First-principles data

| Formula | Symmetry | Method | Result |
|---|---|---|---|
| Cr₃KTe₃ | #176 | r2SCAN shifted to the HSE06 gap | real part of the refractive index at 589 nm with the electric field perpendicular to c 2.77; n_c(589 nm) 3.10 |
| full-Heusler TiRu₂Si | - | r2SCAN shifted to the HSE06 gap | long-wavelength limit of the optical refractive index n_∞ 4.68; high-frequency dielectric constant 21.9; RI at 589 nm 5.87; E_onset (direct absorption, α = 1/μm) 1.25 eV; computed onset–gap separation (E_onset − E_gap) 0.52 eV; E_onset (direct absorption, α = 10/μm) 2.02 eV |
| AlAu₆Sr₂Si | #166 | r2SCAN | ΔH_f -0.6 eV per atom |
| SnPd₃Mn | #15 | r2SCAN | Mn 3d orbital occupancy per atom 5.4; occupied Mn 3d band center relative to the Fermi level -3.37 eV; Pd 4d orbital occupancy per atom 9.4; occupied Pd 4d band center relative to the Fermi level -3.13 eV; Sn 5s orbital occupancy per atom 1.4; occupied Sn 5s band center relative to the Fermi level -8.34 eV |